DFT results

Compound, Functional, Remark, Result
"SrxCa1−xHfO3 (x = 0.5)–AgNbO3 heterointerface, pseudomorphic on Sr0.5Ca0.5HfO3(001)", a dielectric-dependent hybrid + spin-orbit coupling, -, valence-band edge of the first layer above that of the second layer -1.32 eV; calculated energy gap of the first layer 6.49 eV; calculated energy gap of the second layer 2.21 eV
"AlN–AlxGa1−xN (x = 0.75) heterointerface, pseudomorphic on AlN(0001)", HSE06 + spin-orbit coupling, this method failed a lab check: barrier for holes, valence-band edge of the first layer above that of the second layer -0.127 eV
"In0.375Al0.1875Ga0.4375N–AlxGa1−xN (x = 0.875) heterointerface, pseudomorphic on In0.0625Ga0.9375N(0001)", HSE06 + spin-orbit coupling, this method failed a lab check: barrier for holes, valence-band edge of the first layer above that of the second layer 0.587 eV
GaN/In0.25Ga0.75N on In0.125Ga0.875N(0001), HSE06 + spin-orbit coupling, this method failed a lab check: barrier for holes, valence-band edge of the first layer above that of the second layer -0.180 eV